Simulation summary

HSE06 on r2SCAN+rVV10 geometries gives a free-standing (010) film of 6 cation layers cut from polar orthorhombic (Pca21) Hf0.5Zr0.5O2 (polar axis c, Hf and Zr in alternate planes, bare) (remark: not checked against measurements) a specific surface energy (mean of both faces) of 1.83 J/m2, a relative energy ΔE referenced to monoclinic P21/c bulk of 571.8 meV per cation, an E(parent bulk) − E(monoclinic P21/c bulk) of 66.5 meV per cation and an absolute vacuum-level difference between the two surfaces of 0.00 eV. LDA on r2SCAN+rVV10 geometries gives a vacuum-separated HfO2 (-111) slab containing 2 cation layers and constructed from the monoclinic structure (space group P21/c) (with 4 × (O replaced by 2 F) on each face per 44 Å² cell) (remark: not checked against measurements; it may have no barrier to the lower form; only metastable) a specific surface energy (mean of both faces, relative to the crystal and free HF and H2O at 0 K) of -1.03 J/m2, a total energy referenced to the monoclinic (P21/c) bulk crystal and isolated HF and H2O at T = 0 K of -702.7 meV per cation, a surface reaction energy for HF on the bare film, per O swapped for 2 F with H2O eliminated (negative if downhill) of -1.630 eV and an absolute vacuum-level difference between the two surfaces of 0.00 eV. HSE06 on r2SCAN+rVV10 geometries predicts that a free-standing (101) film of 7 cation layers cut from non-polar orthorhombic (Pbcn) ZrO2 (indexed on a 5.0 × 5.6 × 5.2 Å cell, bare) (remark: not checked against measurements; the Pbcn crystal isn't quite a minimum) has a specific surface energy (mean of both faces) of 1.46 J/m2, a relative energy ΔE referenced to monoclinic P21/c bulk of 641.4 meV per cation and an absolute vacuum-level difference between the two surfaces of 0.66 eV.